reaction cyclo[C(CHCH3)CHCHCHCH]* → cyclo[C(CHCH2)CHCHCHCH]* + H* on Al-terminated RuAl(100)
functional: harmonic transition-state theory on r2SCAN+rVV10//rev-vdW-DF2
remark: the same calculation in rev-vdW-DF2 missed its lab check on barriers
log10 of the forward rate constant in s⁻¹ (200 °C): -0.9
log10 of the forward rate constant in s⁻¹ (300 °C): 1.6
log10 of the forward rate constant in s⁻¹ (400 °C): 3.4
log10 of the backward rate constant in s⁻¹ (300 °C, per site at unit coverages): 7.5
log10 of the reaction probability per collision from the gas (300 °C): 0.0

dissociation of Zn(C2H5)(hfac)* into Zn(C2H5)* and hfac* on Ir(111), hfac: hexafluoroacetylacetonate
functional: harmonic transition-state theory on r2SCAN+rVV10//rev-vdW-DF2
remark: the same calculation in rev-vdW-DF2 missed its lab check on barriers
log10 of the forward rate constant in s⁻¹ (200 °C): 7.6
log10 of the forward rate constant in s⁻¹ (300 °C): 8.6
log10 of the forward rate constant in s⁻¹ (400 °C): 9.3
log10 of the backward rate constant in s⁻¹ (300 °C, per site at unit coverages): 11.1
log10 of the reaction probability per collision from the gas (300 °C): 0.0

AlH(CH3)2I(ads) → AlH(CH3)I(ads) + CH3(ads) on Al3Ti(110) with Al termination
functional: harmonic transition-state theory on RPBE//rev-vdW-DF2
remark: a bond is so stretched that an adsorbate may be little more than its pieces; only an estimate, as no saddle converged
log10 of the forward rate constant in s⁻¹ (200 °C): 10.4
log10 of the forward rate constant in s⁻¹ (300 °C): 10.8
log10 of the forward rate constant in s⁻¹ (400 °C): 11.0

reaction Ti(CH3CH(CH3)O)(NH)* → Ti(CH3CH(CH3)OH)N* on N/Ti-terminated TiN(100)
functional: harmonic transition-state theory on optB88-vdW//rev-vdW-DF2
remark: the same calculation in rev-vdW-DF2 missed its lab check on barriers
log10 of the forward rate constant in s⁻¹ (200 °C): -11.5
log10 of the forward rate constant in s⁻¹ (300 °C): -7.3
log10 of the forward rate constant in s⁻¹ (400 °C): -4.3
log10 of the backward rate constant in s⁻¹ (300 °C): 10.9

bond scission in adsorbed CNH2 yielding CNH* + H* on the Ni/Si termination of NiSi(010) (Miller indices for b < a < c)
functional: harmonic transition-state theory on RPBE//rev-vdW-DF2
log10 of the forward rate constant in s⁻¹ (200 °C): 3.3
log10 of the forward rate constant in s⁻¹ (300 °C): 5.0
log10 of the forward rate constant in s⁻¹ (400 °C): 6.3
log10 of the backward rate constant in s⁻¹ (300 °C, per site at unit coverages): 5.2

*CH2CCH + *O → *CHCCH + *OH on Mo(321)
functional: harmonic transition-state theory on RPBE//rev-vdW-DF2
log10 of the forward rate constant in s⁻¹ (200 °C, per site at unit coverages): -2.8
log10 of the forward rate constant in s⁻¹ (300 °C, per site at unit coverages): -0.1
log10 of the forward rate constant in s⁻¹ (400 °C, per site at unit coverages): 1.8
log10 of the backward rate constant in s⁻¹ (300 °C, per site at unit coverages): 1.6

CH3CCHC* dissociation to CH2CCHC* + H* at the (10-11) surface of ruthenium
functional: harmonic transition-state theory on RPBE//rev-vdW-DF2
log10 of the forward rate constant in s⁻¹ (200 °C): 8.4
log10 of the forward rate constant in s⁻¹ (300 °C): 9.2
log10 of the forward rate constant in s⁻¹ (400 °C): 9.7
log10 of the backward rate constant in s⁻¹ (300 °C, per site at unit coverages): 7.3

reaction AlCpI2* → AlCpI* + I* on Al-terminated γ-TiAl(110)
functional: harmonic transition-state theory on RPBE//rev-vdW-DF2
remark: the barrier may be too low, as DFT didn't follow the whole path
log10 of the forward rate constant in s⁻¹ (200 °C): 8.5
log10 of the forward rate constant in s⁻¹ (300 °C): 9.3
log10 of the forward rate constant in s⁻¹ (400 °C): 9.8
log10 of the backward rate constant in s⁻¹ (300 °C, per site at unit coverages): 5.5
log10 of the reaction probability per collision from the gas (300 °C): -3.6

SiCl3N(CH3)2* → N(CH3)2* + SiCl3* on Si-terminated PtSi(011) (b < a < c)
functional: harmonic transition-state theory on optB88-vdW//rev-vdW-DF2
remark: the same calculation in rev-vdW-DF2 missed its lab check on barriers
log10 of the forward rate constant in s⁻¹ (200 °C): 5.8
log10 of the forward rate constant in s⁻¹ (300 °C): 6.9
log10 of the forward rate constant in s⁻¹ (400 °C): 7.7
log10 of the backward rate constant in s⁻¹ (300 °C, per site at unit coverages): -4.2
log10 of the reaction probability per collision from the gas (300 °C): -3.7

reaction Rh(hfac)(CO)2* + H* → Rh(CO)2* + Hhfac* on Rh(111), Hhfac: hexafluoroacetylacetone (enol), hfac: hexafluoroacetylacetonate
functional: harmonic transition-state theory on rev-vdW-DF2
remark: this method missed its lab check on barriers; the saddle is only one stage's, and another may be higher; DFT didn't follow the whole path
log10 of the forward rate constant in s⁻¹ (200 °C, per site at unit coverages): -0.8
log10 of the forward rate constant in s⁻¹ (300 °C, per site at unit coverages): 1.8
log10 of the forward rate constant in s⁻¹ (400 °C, per site at unit coverages): 3.7
log10 of the backward rate constant in s⁻¹ (300 °C, per site at unit coverages): 4.9

loss of a C atom from CCCCC* to the Al/Rh-terminated RhAl(110) surface, leaving CCCC* + C*
functional: harmonic transition-state theory on r2SCAN+rVV10//rev-vdW-DF2
remark: the same calculation in rev-vdW-DF2 missed its lab check on barriers
log10 of the forward rate constant in s⁻¹ (200 °C): -9.5
log10 of the forward rate constant in s⁻¹ (300 °C): -5.7
log10 of the forward rate constant in s⁻¹ (400 °C): -3.0
log10 of the backward rate constant in s⁻¹ (300 °C, per site at unit coverages): 1.7

bond-breaking step that turns adsorbed CH2NCH into adsorbed CHNCH plus hydrogen adatom on Al/Co-terminated CoAl(110)
functional: harmonic transition-state theory on r2SCAN+rVV10//rev-vdW-DF2
remark: the same calculation in rev-vdW-DF2 missed its lab check on barriers; the slab's lower magnetic state isn't used
log10 of the forward rate constant in s⁻¹ (200 °C): 5.9
log10 of the forward rate constant in s⁻¹ (300 °C): 7.4
log10 of the forward rate constant in s⁻¹ (400 °C): 8.4
log10 of the backward rate constant in s⁻¹ (300 °C, per site at unit coverages): 6.4

the reaction CH3CCHCCH2* → CH3CCHCCH* + H* on Al/Ir-terminated IrAl(110)
functional: harmonic transition-state theory on RPBE//rev-vdW-DF2
log10 of the forward rate constant in s⁻¹ (200 °C): 8.1
log10 of the forward rate constant in s⁻¹ (300 °C): 9.0
log10 of the forward rate constant in s⁻¹ (400 °C): 9.6
log10 of the backward rate constant in s⁻¹ (300 °C, per site at unit coverages): 4.8

*CH2CC + *O → *CHCC + *OH on W(110)
functional: harmonic transition-state theory on optB88-vdW//rev-vdW-DF2
remark: the same calculation in rev-vdW-DF2 missed its lab check on barriers
log10 of the forward rate constant in s⁻¹ (200 °C, per site at unit coverages): -4.7
log10 of the forward rate constant in s⁻¹ (300 °C, per site at unit coverages): -1.6
log10 of the forward rate constant in s⁻¹ (400 °C, per site at unit coverages): 0.5
log10 of the backward rate constant in s⁻¹ (300 °C, per site at unit coverages): 7.7

SiF2CH3* → CH3* + SiF2* on the Si-terminated C49-TiSi2(021) surface (a < c < b)
functional: harmonic transition-state theory on optB88-vdW//rev-vdW-DF2
remark: the same calculation in rev-vdW-DF2 missed its lab check on barriers
log10 of the forward rate constant in s⁻¹ (200 °C): -1.1
log10 of the forward rate constant in s⁻¹ (300 °C): 1.2
log10 of the forward rate constant in s⁻¹ (400 °C): 2.9
log10 of the backward rate constant in s⁻¹ (300 °C, per site at unit coverages): 1.1

bond-breaking step that turns adsorbed AlClI into adsorbed AlCl plus iodine adatom on Al/Ni-terminated NiAl(110)
functional: harmonic transition-state theory on r2SCAN+rVV10//rev-vdW-DF2
remark: the same calculation in rev-vdW-DF2 missed its lab check on barriers
log10 of the forward rate constant in s⁻¹ (200 °C): 11.0
log10 of the forward rate constant in s⁻¹ (300 °C): 11.3
log10 of the forward rate constant in s⁻¹ (400 °C): 11.6
log10 of the backward rate constant in s⁻¹ (300 °C, per site at unit coverages): 8.9

CH3NCH(ads) → CH3N(ads) + CH(ads) on Al3Ta(110) with Al termination
functional: harmonic transition-state theory on optB88-vdW//rev-vdW-DF2
remark: the same calculation in rev-vdW-DF2 missed its lab check on barriers
log10 of the forward rate constant in s⁻¹ (200 °C): 3.2
log10 of the forward rate constant in s⁻¹ (300 °C): 4.9
log10 of the forward rate constant in s⁻¹ (400 °C): 6.1
log10 of the backward rate constant in s⁻¹ (300 °C, per site at unit coverages): -1.3

CH3C(CH2)N* dissociation to CH3C(CH)N* + H* at the (0001) surface of cobalt
functional: harmonic transition-state theory on RPBE//rev-vdW-DF2
log10 of the forward rate constant in s⁻¹ (200 °C): 8.3
log10 of the forward rate constant in s⁻¹ (300 °C): 9.2
log10 of the forward rate constant in s⁻¹ (400 °C): 9.9
log10 of the backward rate constant in s⁻¹ (300 °C, per site at unit coverages): 8.9

the reaction (Cp)* → CHCHCHCHCH* on Si-terminated MnP-type RhSi(011) (axes b < a < c)
functional: harmonic transition-state theory on RPBE//rev-vdW-DF2
log10 of the forward rate constant in s⁻¹ (200 °C): -5.9
log10 of the forward rate constant in s⁻¹ (300 °C): -2.6
log10 of the forward rate constant in s⁻¹ (400 °C): -0.4
log10 of the backward rate constant in s⁻¹ (300 °C): 5.3

CH2C(CH)CCH* → CH2C(C)CCH* + H* on Ru/Si-terminated RuSi(110) with the CsCl structure
functional: harmonic transition-state theory on RPBE//rev-vdW-DF2
remark: the surface itself rearranges
log10 of the forward rate constant in s⁻¹ (200 °C): 2.4
log10 of the forward rate constant in s⁻¹ (300 °C): 4.3
log10 of the forward rate constant in s⁻¹ (400 °C): 5.7
log10 of the backward rate constant in s⁻¹ (300 °C, per site at unit coverages): 8.8

dissociation of cyclo[CH2CH2CH2CHCH]* into cyclo[CH2CH2CHCHCH]* and H* on Sc/Si-terminated ScSi(010) (c < a < b setting)
functional: harmonic transition-state theory on optB88-vdW//rev-vdW-DF2
remark: the same calculation in rev-vdW-DF2 missed its lab check on barriers; the program warned about an electronic state
log10 of the forward rate constant in s⁻¹ (200 °C): 6.9
log10 of the forward rate constant in s⁻¹ (300 °C): 8.0
log10 of the forward rate constant in s⁻¹ (400 °C): 8.7
log10 of the backward rate constant in s⁻¹ (300 °C, per site at unit coverages): 3.8
log10 of the reaction probability per collision from the gas (300 °C): -0.9

Langmuir–Hinshelwood reaction H2O* + Cl* → HCl* + OH* on the Si termination of IrSi(011) (axis convention b < a < c)
functional: harmonic transition-state theory on optB88-vdW//rev-vdW-DF2
remark: the same calculation in rev-vdW-DF2 missed its lab check on barriers; only an estimate, as no saddle converged
log10 of the forward rate constant in s⁻¹ (200 °C, per site at unit coverages): 9.7
log10 of the forward rate constant in s⁻¹ (300 °C, per site at unit coverages): 10.3
log10 of the forward rate constant in s⁻¹ (400 °C, per site at unit coverages): 10.7
log10 of the backward rate constant in s⁻¹ (300 °C, per site at unit coverages): 12.1

splitting of chemisorbed CH3CCHCCH2 into adsorbed CH3CCHCCH and a hydrogen adatom on Si-terminated NiSi2(111)
functional: harmonic transition-state theory on rev-vdW-DF2
remark: this method missed its lab check on barriers
log10 of the forward rate constant in s⁻¹ (200 °C): 0.4
log10 of the forward rate constant in s⁻¹ (300 °C): 2.7
log10 of the forward rate constant in s⁻¹ (400 °C): 4.3
log10 of the backward rate constant in s⁻¹ (300 °C, per site at unit coverages): 6.8

reaction Mo((CH3)3CN)2(CH3NCH2)(N(CH3)2)* → Mo((CH3)3CN)2(N(CH3)2)* + CH3NCH2* on Si-terminated tetragonal MoSi2(112)
functional: harmonic transition-state theory on r2SCAN+rVV10//rev-vdW-DF2
remark: the same calculation in rev-vdW-DF2 missed its lab check on barriers
log10 of the forward rate constant in s⁻¹ (200 °C): 8.4
log10 of the forward rate constant in s⁻¹ (300 °C): 9.2
log10 of the forward rate constant in s⁻¹ (400 °C): 9.8
log10 of the backward rate constant in s⁻¹ (300 °C, per site at unit coverages): -2.1

reaction Ta(N(CH3)2)(NH2)* → Ta(N(CH3)2)(NH)* + H* on N-terminated ε-TaN(10-11)
functional: harmonic transition-state theory on rev-vdW-DF2
remark: this method missed its lab check on barriers
log10 of the forward rate constant in s⁻¹ (200 °C): 6.8
log10 of the forward rate constant in s⁻¹ (300 °C): 8.1
log10 of the forward rate constant in s⁻¹ (400 °C): 9.0
log10 of the backward rate constant in s⁻¹ (300 °C, per site at unit coverages): -1.2

splitting of chemisorbed CNH2 into adsorbed CNH and a hydrogen adatom on Si-terminated TaSi2(10-12)
functional: harmonic transition-state theory on RPBE//rev-vdW-DF2
remark: the surface itself rearranges
log10 of the forward rate constant in s⁻¹ (200 °C): 4.6
log10 of the forward rate constant in s⁻¹ (300 °C): 6.2
log10 of the forward rate constant in s⁻¹ (400 °C): 7.3
log10 of the backward rate constant in s⁻¹ (300 °C, per site at unit coverages): 4.2

CH3N(CH2)NH2* dissociation to CH2N(CH2)NH2* + H* at the (111) surface of copper
functional: harmonic transition-state theory on r2SCAN+rVV10//rev-vdW-DF2
remark: the same calculation in rev-vdW-DF2 missed its lab check on barriers
log10 of the forward rate constant in s⁻¹ (200 °C): 3.9
log10 of the forward rate constant in s⁻¹ (300 °C): 5.8
log10 of the forward rate constant in s⁻¹ (400 °C): 7.1
log10 of the backward rate constant in s⁻¹ (300 °C, per site at unit coverages): 8.6

Langmuir–Hinshelwood reaction between Mo(NH)Br* and H* giving Mo(NH)* and HBr* on Mo/N-terminated beta-Mo2N(001)
functional: harmonic transition-state theory on optB88-vdW//rev-vdW-DF2
remark: the same calculation in rev-vdW-DF2 missed its lab check on barriers; probably too high; only an estimate, as no saddle converged
log10 of the forward rate constant in s⁻¹ (200 °C, per site at unit coverages): -16.0
log10 of the forward rate constant in s⁻¹ (300 °C, per site at unit coverages): -10.7
log10 of the forward rate constant in s⁻¹ (400 °C, per site at unit coverages): -6.9

SiHCH3* → CH3* + SiH* on TiSi(210) (Si-term., b < c < a)
functional: harmonic transition-state theory on rev-vdW-DF2
remark: this method missed its lab check on barriers
log10 of the forward rate constant in s⁻¹ (200 °C): 0.2
log10 of the forward rate constant in s⁻¹ (300 °C): 2.4
log10 of the forward rate constant in s⁻¹ (400 °C): 4.0
log10 of the backward rate constant in s⁻¹ (300 °C, per site at unit coverages): 8.8